bare Ru(0001) against SiOCH (modelled by methylated amorphous SiO2 with 2.8 Si-CH3 and 1.4 OH per nm²), initial uptake of (1,3-cyclohexadiene)(p-cymene)ruthenium after the inhibitor aniline (100 Pa; a layer with a one-molecule gap in each cell wherever it stays), precursor at 10 Pa by transition-state theory on rev-vdW-DF2//r²SCAN+rVV10 (no better than guessing on published processes) (remark: this method missed its lab check on sticking probabilities; first steps on ideal surfaces, not a film's selectivity; one patch of a glass that a learned potential made; the limits are for a further step that takes 1 s or no time; the slab may have a lower form; this approach missed its lab check on selectivity; uptake on Ru(0001) may be too high; uptake on SiOCH is rough) -> lower limit of log10 of the uptake-rate ratio Ru(0001)/SiOCH at 150 °C 9.8, lower limit of log10 of the uptake-rate ratio Ru(0001)/SiOCH at 250 °C 9.3, lower limit of log10 of the uptake-rate ratio Ru(0001)/SiOCH at 350 °C 9.0, upper bound for the uptake rate on Ru(0001) relative to that on SiOCH, as log10, at 150 °C 16.1, upper bound for the uptake rate on Ru(0001) relative to that on SiOCH, as log10, at 250 °C 16.9, upper bound for the uptake rate on Ru(0001) relative to that on SiOCH, as log10, at 350 °C 17.4